{"compound": "the reaction Si(CH3)(CHCH2)* → SiCHCH2* + CH3* on Al/Cu-terminated θ-CuAl2(101)", "method": "harmonic transition-state theory on r²SCAN+rVV10//rev-vdW-DF2", "remark": "the same calculation in rev-vdW-DF2 missed its lab check on barriers", "log10 kb (s⁻¹ per site, unit coverages) at 300 °C": 1.1}
{"compound": "reaction Ir(cod)(Cp)* + O* → Ir(cyclo[CCHCHCHCH])(cod)* + OH* on Ir(100)", "system": "cod: 1,5-cyclooctadiene", "method": "harmonic transition-state theory on rev-vdW-DF2", "remark": "this method missed its lab check on barriers; an adsorbate's ring lies on the surface, and has nearly left its metal", "log10 kb (s⁻¹ per site, unit coverages) at 300 °C": -21.5}
{"compound": "reaction cyclo[CH(SiCl)CHCHCHCH]* → cyclo[CH(Si)CHCHCHCH]* + Cl* on Ni/Si-terminated NiSi(010) (axes b < a < c)", "method": "harmonic transition-state theory on r²SCAN+rVV10//rev-vdW-DF2", "remark": "the same calculation in rev-vdW-DF2 missed its lab check on barriers", "log10 kb (s⁻¹ per site, unit coverages) at 300 °C": 8.3}
{"compound": "O₃* → O₂* + O* on Cp-precovered Rh(111) (1.3 Cp/nm²)", "system": "1.57 nm² cell", "method": "harmonic transition-state theory on optB88-vdW//rev-vdW-DF2", "remark": "the same calculation in rev-vdW-DF2 missed its lab check on clean surfaces' barriers; no saddle, as the path falls straight to the products; may be too fast, as any rise to the separated fragments isn't counted; a reactant or product has no intact minimum", "log10 kb (s⁻¹ per site, unit coverages) at 300 °C": -6.4}
{"compound": "reaction chain-C6* → CCCCC* + C* on Al/Co-terminated CoAl(110)", "system": "chain-C6: a chain of bare carbon atoms", "method": "harmonic transition-state theory on optB88-vdW//rev-vdW-DF2", "remark": "the same calculation in rev-vdW-DF2 missed its lab check on barriers", "log10 kb (s⁻¹ per site, unit coverages) at 300 °C": 0.9}
{"compound": "reaction Si3H8* → SiH3SiH2* + SiH3* on Ru/Si-terminated CsCl-type RuSi(110) precovered with 6.2 CO per nm²", "system": "0.97 nm² cell", "method": "harmonic transition-state theory on optB88-vdW//rev-vdW-DF2", "remark": "the same calculation in rev-vdW-DF2 missed its lab check on clean surfaces' barriers; the barrier may be too high, as the path starts above the reactants' lowest state; the saddle has no imaginary mode on a rigid slab; the surface itself rearranges", "log10 kb (s⁻¹ per site, unit coverages) at 300 °C": -5.3, "log₁₀ of the reaction probability per gas-surface collision at 300 °C, without blocking by the layer": -5.4}
{"compound": "the reaction HCOOH* → COOH* + H* on Ru(10-15) precovered with 0.6 cymene per nm²", "system": "1.69 nm² cell, cymene: p-cymene", "method": "harmonic transition-state theory on r²SCAN+rVV10//rev-vdW-DF2", "remark": "the same calculation in rev-vdW-DF2 missed its lab check on clean surfaces' barriers; the search may have missed a lower arrangement of the layer", "log10 kb (s⁻¹ per site, unit coverages) at 300 °C": 3.0}
{"compound": "SiH₃Cl* → SiH₂Cl* + H* step on Si-terminated t-MoSi₂(112) at a C₆H₆ precoverage of 1.8 nm⁻²", "system": "1.65 nm² cell", "method": "harmonic transition-state theory on rev-vdW-DF2", "remark": "this method missed its lab check on clean surfaces' barriers; an adsorbed state may be short-lived; DFT didn't follow the whole path", "log10 kb (s⁻¹ per site, unit coverages) at 300 °C": 4.0}